Q: What does PBEsol give for the (11-20) surface of SnCd2Se2Te (P-3m1) (8.3 Å film)?
A: The average distance from each atom to its closest neighbor is 2.705 Å, the geometric slab thickness excluding atomic radii is 7.117 Å and the minimum atomic pair distance r_min is 2.658 Å.

Q: What does PBEsol give for the (001) surface of GeO₄Si (P2₁) (7.0 Å film)?
A: The computed minimum direct band gap is 2.775 eV.

Task: estimate the LDA result for a neutral Cd vacancy in CdO (Fm-3m) (32-atom cell, Cd-rich) (remark: doubtful: it includes the strain energy of another functional's geometry).
Answer: formation enthalpy 4.63 eV

Task: estimate the PBE result for BiNa₄Sb₃Se₈ (R3̄m).
Answer: mixing energy relative to NaBiSe₂ and NaSbSe₂ in the Fd3̄m structure 0.874 meV per atom and hole effective mass (harmonic mean over directions) 0.926 mₑ

Q: What does PBEsol give for HfNbN₂ (hafnium niobium nitride) (P6̄m2)?
A: The computed bandgap energy is 0.00 eV.

Q: What does r2SCAN give for Cd₆SSeTe₄ (Cm)?
A: The mean atomic volume is 32.4 A^3/atom.

Q: What does AM05 give for GeO₈Sn₂Ti (R3m) (remark: doubtful: it includes the strain energy of another functional's geometry)?
A: The formation energy from the elements is -1.75 eV per atom.

Task: estimate the PET-OMAD-S (machine-learned potential) result for BGaSiTi₆ (P6̄).
Answer: bulk elastic modulus 132 GPa

Q: What does PBE give for CRu₂Si (P2₁)?
A: The average DOS within approximately ±0.2 eV of the Fermi level is 0.337 states/eV per atom.

Q: What does MACE-MPA-0 (machine-learned potential) give for MgZnSn₂O₆ (magnesium zinc tin oxide) (R3)?
A: The transverse wave speed cT in a polycrystalline solid is 3.257 km s⁻¹ and the Debye characteristic temperature from elastic data is 477.0 K.

Q: What does MACE-MPA-0+D3(BJ) (machine-learned potential) give for GeHfIn₄O₁₄Si₂ (Cm)?
A: The polycrystalline shear modulus in the Voigt-Reuss-Hill approximation is 45.58 GPa, the modulus of elasticity (Hill average) is 120.4 GPa, the max. Γ phonon freq. (computed cell) is 1008 1/cm, the mixing energy relative to In₂GeSiO₇ and In₂HfSiO₇ in the Cm structure is 10.72 meV per atom, the isotropic Poisson ratio (VRH) is 0.321 and the aggregate compressional wave velocity VP is 5.518 km s⁻¹.

Task: estimate the HSE06 result for the (100) surface of Pb3SSeTe (I4mm) (6.5 Å film).
Answer: computed minimum direct band gap 1.206 eV

Q: What does HSE06@PBE give for a sheet of MoS2?
A: The computed bandgap energy is 2.19 eV.

Task: estimate the HSE06 result for the point defect Ga_Hg in AgCuHgI₄ (silver copper mercury iodide) (P222) (1 in 4).
Answer: computed largest Eg near the Fermi energy 0.952 eV, computed E_LUMO − E_HOMO 0.250 eV, net magnetic moment of the simulation cell (spin only) 1 μB and largest local spin magnetic moment μ_spin 0.230 μB

Task: estimate the MACE-MPA-0 (machine-learned potential) result for MgZn4O5 (I-4).
Answer: stiffness matrix element C44 66.09 GPa

Q: What does PBE give for intermetallic NiAgAl₂ (C2/m)?
A: The average DOS within approximately ±0.2 eV of the Fermi level is 0.382 states/eV per atom and the mean magnitude of the group velocity on the Fermi surface is 6.722 10⁵ m/s.

Task: estimate the rev-vdW-DF2 result for the point defect I_Se (next to 3 Sn) in GeSe₂Sn (Pmn2₁) (1 in 16).
Answer: computed largest Eg near the Fermi energy 0.356 eV and computed E_LUMO − E_HOMO 0.000 eV

Q: What does LDA give for intermetallic NiCuIn₂ (P4/mmm)?
A: The average DOS within approximately ±0.4 eV of the Fermi level is 0.330 states/eV per atom.

Q: What does MACE-MPA-0 (machine-learned potential) give for the neutral point defect Liᵢ in Al₂Ga₂O₈Si (C2/m) (39-atom cell, from the pure elements)?
A: The formation enthalpy is -1.34 eV.

Q: What does PBE give for the (112̄0) surface of PbSSnTe (R3m) (4.4 Å film)?
A: The E_surf is 0.13 J m⁻².

Task: estimate the PBE+D3 result for the (100) surface of AsGa₂InSb₂ (I4̄m2) (8.3 Å film).
Answer: average DOS within approximately ±0.2 eV of the Fermi level 0.452 states/eV per atom

Task: estimate the SCAN result for GeSi₃ (P4̄m2).
Answer: mean atomic volume 20.6 A^3/atom

Q: What does PBEsol give for the (112̄0) surface of intermetallic AuCuSn₂ (P312) (7.3 Å film)?
A: The work function is 4.26 eV.

Task: estimate the PBE result for Fe4Ni3PdB8 (Cm).
Answer: mean atomic volume 8.2 A^3/atom